Q: What does DFT-LDA give for ordered Ag$_{4}$Al$_{1.5}$Ga$_{1.5}$ (#6) (Pm atomic arrangement with 29% mixed pairs)?
A: The calculated band gap is 0.0 eV.

Task: estimate the r2SCAN+D3(BJ) result for C$_{2}$H$_{10}$N$_{2}$O$_{5}$ (#18).
Answer: calculated band gap 3.8 eV

Q: What does MS0 give for HgSc4P4Te (R3m) (on the lattice of HgIn4P4Te)?
A: The calculated band gap is 0.5 eV.

Q: What does HSE06 hybrid DFT give for TaW$_{2}$S$_{2}$Se$_{4}$ (#156)?
A: The calculated band gap is 0.0 eV.

Task: estimate the HSE06 hybrid DFT result for LaAlTiO$_{5}$ (#15) (under biaxial strain of +3% in the (001) plane, other dimensions fixed).
Answer: calculated band gap 5.2 eV

Q: What does BLYP give for Ag$_{9}$Al$_{5}$Ga (#146)?
A: The calculated band gap is 0.0 eV.

Q: What does HSE06 hybrid DFT give for Cu$_{7}$Cd (#225) ([001] axis strained uniaxially by +1.5%)?
A: The calculated band gap is 0.0 eV.

Q: What does PBEsol0 give for La3CuSnSe7 (P6_3)?
A: The calculated band gap is 2.9 eV.

Task: estimate the HSE06 hybrid DFT result for CdI2-type FeBr$_{2}$ (#164) (parallel spin alignment) (remark: doubtful: the run may have ended in a false, metastable or unconverged electronic or spin state).
Answer: calculated band gap 0.0 eV

Task: estimate the HSE06 hybrid DFT result for B2 TiRu (#221) ([111] axis strained uniaxially by -1%).
Answer: calculated band gap 0.0 eV
As measured, unstrained TiRu (B2, Pm-3m) has a band gap of 0 eV (a metal, no gap).

Task: estimate the optB88-vdW result for InPTe (C2/m).
Answer: calculated band gap 0.0 eV

Task: estimate the HSE06 hybrid DFT result for Hf4ZrFe5 (P4/mmm).
Answer: calculated band gap 0.0 eV

Q: What does HSE03 give for theta-TaN (#187) (-3.6% equibiaxial strain in (10-10)) (remark: doubtful)?
A: The calculated band gap is 0.3 eV.
When unstrained TaN (ε, hexagonal, P-62m) is measured, the band gap is 0 eV (a metal, no gap).

Q: What does GGA-PBEsol give for WSi$_{4}$C$_{5}$ (#160)?
A: The calculated band gap is 0.0 eV.

Task: estimate the HSE06 hybrid DFT result for α-BaZrP2O8 (C2/m).
Answer: calculated band gap 6.2 eV

Q: What does r2SCAN-L give for Fe$_{3}$Pd$_{3}$Pt$_{2}$Ni$_{2}$ (#6)?
A: The calculated band gap is 0.0 eV.